DFT results

[GGA-PBEsol] chalcopyrite copper indium sulfide in I-42d, no. 122, (110) facet, 7.9 Å slab (remark: doubtful: it includes the strain energy of another functional's geometry): γ_surf = 0.59 J m-2
[LDA] RhTaO4 in I41md, no. 109, (110) facet, 7.1 Å slab (remark: doubtful: it includes the strain energy of another functional's geometry): γ_surf = 1.81 J m-2
[GGA-PBEsol] Pd2LiBi in P4/mmm, no. 123, (110) facet, 4.8 Å slab: γ_surf = 0.45 J m-2
[PET-MAD-S 1.6 (machine-learned potential)] silicon carbide in P3m1, no. 156, (11-20) facet, 9.3 Å slab: γ_surf = 2.88 J m-2; vs lab value: SiC (hexagonal, P63mc): mean surface energy 3 J/m²
[PBEsol+D3(BJ)] wurtzite cadmium selenide, (10-10) facet, 18.6 Å slab (remark: doubtful: it includes the strain energy of another functional's geometry): γ_surf = 0.51 J m-2
[SevenNet-0 (machine-learned potential)] GaAlAsP in Cm, no. 8, (010) facet, 17.7 Å slab: γ_surf = 0.67 J m-2
[r²SCAN] greenockite (cadmium sulfide), (11-20) facet, 10.5 Å slab (remark: doubtful: it includes the strain energy of another functional's geometry): γ_surf = 0.42 J m-2
[PET-OMAD-S (machine-learned potential)] osbornite (titanium nitride), (001) facet, 6.4 Å slab: γ_surf = 1.36 J m-2
[GGA-PBEsol] dhcp palladium, (10-10) facet, 4.7 Å slab: γ_surf = 1.70 J m-2; vs lab value: Pd (fcc, Fm-3m): mean surface energy 2.1 J/m²
[PBE+D3(BJ)] CaAgAs in P63/mmc, (11-20) surface, 4.4 Å film (remark: doubtful: it includes the strain energy of another functional's geometry): γ_surf = 1.12 J m-2
[GGA-PBEsol] NiAgIn in P3m1, no. 156, (11-20) facet, 4.4 Å slab: γ_surf = 1.04 J m-2
[r²SCAN] Ge2SiC in P3m1, no. 156, (11-20) facet, 7.1 Å slab (remark: doubtful: it includes the strain energy of another functional's geometry): γ_surf = 0.62 J m-2
[GGA-PBEsol] ordered Cd0.5Hg0.5S in Pmn21, no. 31, (100) facet, 6.2 Å slab: γ_surf = 0.33 J m-2
[GGA-PBE] FeB-type titanium monosilicide, (001) facet, 5.0 Å slab: γ_surf = 2.39 J m-2
[GGA-PBE] MnP-type nickel germanide, (010) facet, 5.2 Å slab: γ_surf = 1.36 J m-2
[LDA] D023 hafnium trialuminide, (100) facet, 9.8 Å slab: γ_surf = 1.93 J m-2